Computed values

Task: estimate the PET-MAD-S 1.6 (machine-learned potential) result for neutral Ti on the Nb site in Ti5NbC3N3 [P3m1, #156] (48-atom cell, chemical potentials of the pure elements).
Answer: defect formation enthalpy ΔHf -1.32 eV

Task: estimate the DFT-PBEsol result for Ge incorporated on the As sublattice (site 4 of 4) in Ga7AlP4As4 [P3m1, #156] (1 of 12 replaced).
Answer: substitutional energy 1.14 eV

Q: What does DFT-r2SCAN give for I substituting for Te in Sc6RuTe2 [P31m] (1 in 6)?
A: The cell length a is 7.754 Å, the unit cell dimension c is 3.826 Å, the doped-site bond distance d_avg, averaged over the 9 nearest neighbours is 3.084 Å and the change in cell volume per atom is 0.184 %.

Q: What does rVV10 give for AgCrO3F [C2/m, #12]?
A: The average volume per atom is 14.5 Å^3/atom.

Q: What does WC give for a (110) slab of La3CuO6 (slab thickness of about 10 Å, indexed in the ordered cell, O atoms nearest the surface replaced with S)?
A: The valence band maximum below the vacuum level is 5.65 eV.

Q: What does r²SCAN+D3(BJ)-ATM give for a nanosheet of ZrPt4S5Se5 [Cm, #8] (layer number N = 1)?
A: The average electron effective mass is 0.58 mₑ.

Q: What does DFT-r2SCAN give for neutral Ag on the Sc site (14-fold site) in Sc4Ag2ZnAl [R-3m, #166] (32-atom cell, chemical potentials of the pure elements)?
A: The defect formation enthalpy ΔHf is 0.81 eV.

Q: What does DFT-r2SCAN give for vanadium incorporated on the Sc sublattice in NiAs-type scandium monotelluride (1 of 24 replaced)?
A: The cell length a is 4.159 Å, the unit cell dimension c is 6.843 Å, the doped-site bond distance d_avg, averaged over the 6 nearest neighbours is 2.894 Å and the change in cell volume per atom is -0.323 %.

Task: estimate the DFT-HSE06 result for the (010) surface of Zr4BTe4 [C2/m] (5.6 Å film).
Answer: theoretical Eg 0.00 eV

Q: What does DFT-r2SCAN give for Ge incorporated on the Ga sublattice (site 2 of 3) in Ag3Ga2AlSe6 [I-4, #82] (1 of 4 replaced) (remark: doubtful: the moment doesn't fit the electron count, so bands are partly filled on this k-mesh)?
A: The theoretical largest energy gap near the Fermi level is 0.484 eV and the theoretical highest occupied to lowest unoccupied eigenvalue gap is 0.000 eV.

Task: estimate the DFT-HSE06 result for the neutral Cd vacancy (5-fold site) in CdZnGeO4 [Cm, #8] (periodic cell with 28 atoms) (remark: doubtful: the result may owe much to the strain of another method's geometry).
Answer: theoretical largest energy gap near the Fermi level 1.599 eV and theoretical highest occupied to lowest unoccupied eigenvalue gap 0.175 eV

Q: What does OFR2 give for neutral vanadium on the Si site in V6SiC3 [P21/m, #11] (periodic cell with 40 atoms)?
A: The N(E) within ~0.4 eV of EF is 0.631 states/eV per atom.

Q: What does DFT-HSE06 give for the neutral Zn vacancy (next to 1 Ir, 1 La and 12 Zn) in LaIrZn11 [P-1, #2] (periodic cell with 26 atoms)?
A: The N(E) within ~0.4 eV of EF is 0.309 states/eV per atom.

Q: What does HISS give for a (110) slab of KLiMgO2 [C2/m, #12] (9.5 Å thick film)?
A: The theoretical Eg is 3.86 eV.

Task: estimate the AM05 result for a (110) slab of CaMgYZn [F-43m, #216] (7.8 Å thick film) (remark: doubtful: it includes the strain energy of another functional's geometry).
Answer: surface energy σ 1.01 J m⁻²

Q: What does DFT-PBEsol give for LaPd5Ag2 [I4/mmm, #139]?
A: The heat of formation is -0.40 eV/atom.